Crystal  System  Theory  Remark  Result
one added water molecule (whole or as two hydroxyls) in amorphous InGaZnO4 (cooled at 3 K/ps)  at a site beside a void where it rests at charge 0 as a whole molecule, with O bonded to Zn at 2.08 Å, Fermi level at the conduction band minimum, against water vapour  HSE  a learned potential made the glass; not checked against measurements, and a related check on crystals missed; without dispersion; one site in one model  formation energy of the defect in the 0 charge state -0.12 eV
adsorbed RuCl(CO)₂ on Ru(0001)  -  RPBE//rev-vdW-DF2  the same calculation in rev-vdW-DF2 missed its lab check  ΔEf (vs. Ru(s), CH₄(g), H₂O(g), HCl(g), H₂(g)) 2.77 eV
adsorbed BHI on Mo(321)  -  optB88-vdW//rev-vdW-DF2  the same calculation in rev-vdW-DF2 missed its lab check  formation energy referenced to gas-phase BH₃, HI and H₂ -3.03 eV
CCCHCHCHCH ring adsorbed on Rh(211)  -  optB88-vdW//rev-vdW-DF2  the same calculation in rev-vdW-DF2 missed its lab check  formation energy w.r.t. CH₄(g) + H₂(g) 5.44 eV